First-principles data

formula; symmetry; system; method; remark; result
WCo5; Amm2; -; DFT (r2SCAN); -; "electronic density of states near the Fermi level (within about 0.2 eV) 0.884 states/eV per atom; spin polarization near the Fermi level -37.16 %; largest local magnetic moment (spin contribution) 1.889 Bohr magnetons"
LaAu6Si2; P4/mmm; -0.8% biaxial strain in the (001) plane; DFT (r2SCAN); -; "electronic density of states near the Fermi level (within about 0.2 eV) 0.363 states/eV per atom; energy relative to the unstrained structure 0.271 meV per atom; average in-plane normal stress (+ tensile, − compressive) -0.266 GPa"
Fe3Ni; Cmmm; -; OFR2; -; "electronic density of states near the Fermi level (within about 0.2 eV) 0.972 states/eV per atom; average Fermi velocity 3.017 10⁵ m/s; spin polarization near the Fermi level -19.39 %; largest local magnetic moment (spin contribution) 2.485 Bohr magnetons"
CaYB2Se6; R-3; -; DFT (PBEsol); doubtful: the average over energy may be far from the value at the Fermi level itself, and can even change the other way; electronic density of states near the Fermi level (within about 0.2 eV) 0.683 states/eV per atom
ZrSnSe2Te2; P2/m; -; hybrid DFT (HSE06); -; electronic density of states near the Fermi level (within about 0.2 eV) 0.221 states/eV per atom
La4Rh2Cu3Au; Cm; -; DFT (PBEsol); -; electronic density of states near the Fermi level (within about 0.2 eV) 0.630 states/eV per atom
In3PSb2; P4/mmm; -; hybrid DFT (HSE06); -; electronic density of states near the Fermi level (within about 0.2 eV) 0.404 states/eV per atom
ScTiMn2; P4/mmm; -; DFT (r2SCAN); doubtful; "electronic density of states near the Fermi level (within about 0.2 eV) 1.195 states/eV per atom; average Fermi velocity 2.881 10⁵ m/s; spin polarization near the Fermi level -47.60 %; largest local magnetic moment (spin contribution) 3.464 Bohr magnetons"
IrCo2PtSi4; Pmmm; -; DFT (PBEsol); -; "electronic density of states near the Fermi level (within about 0.2 eV) 0.577 states/eV per atom; spin polarization near the Fermi level -6.04 %; largest local magnetic moment (spin contribution) 0.457 Bohr magnetons"
PtZn2Ge; P63/mmc; ε_biax = +3% in the (0001) plane, all other strains zero; DFT (r2SCAN); -; "electronic density of states near the Fermi level (within about 0.2 eV) 0.162 states/eV per atom; energy relative to the unstrained structure 29.04 meV per atom; average in-plane normal stress (+ tensile, − compressive) 9.006 GPa"
Ta3In2; R-3m; pressure: 2 GPa; DFT (LDA); -; electronic density of states near the Fermi level (within about 0.2 eV) 0.608 states/eV per atom
CuO; Cmce; -; DFT (LDA); -; electronic density of states near the Fermi level (within about 0.2 eV) 0.826 states/eV per atom